DFT results

We ran r²SCAN + defect scattering theory on an added P atom in cubic CoSi (space group P2$_1$3, #198) (kick-out configuration on an Si site) (remark: not checked against measurements; only the initial slope, as a whole at.% may add far less; may not be converged with the cell's size; less reliable, as a host atom has left its site) and found that its Δρ$_0$/c in the dilute limit is 3040 μΩ cm per at.%.
When an N dangling bond (backed by two Si) near the interface of Si2N2O on Si(001) (4.7 Å into the amorphous Si2N2O from interface 2, total charge 0, reaction: N• + H2 → N-H + H) is calculated with HISS (remark: one path at one site in one model; not checked against measurements), the reaction energy from isolated reactants to isolated products is -0.67 eV.
When o-HfO$_2$ (Pca2₁, polar) with 3.12% of O sites vacant and uncompensated (in its most stable orientation for a coherent match to the (111) plane of the polar polymorph under 0% biaxial strain, Hf$_{32}$O$_{62}$ supercell) is calculated with r²SCAN+rVV10, the effective number of nearest neighbors of Hf is 6.6, the mean Hf bond length is 2.128 Å, the effective number of nearest neighbors of O is 3.4 and the mean O bond length is 2.127 Å.
When the removal of one surface atom as SiBr4(g) on initially bare Si0.5Ge0.5(100), with buckled dimers (p(2×2)), after adsorbing 9.8 Br per nm² (1.23 nm² cell) is calculated with r²SCAN+rVV10 (remark: not checked against measurements; a rebuilt layer, which a real surface needn't reach; an upper bound; one random arrangement of the alloy), the ΔE$_{removal}$ at the most favorable site found, with any ligands drawn from the surface is 1.56 eV.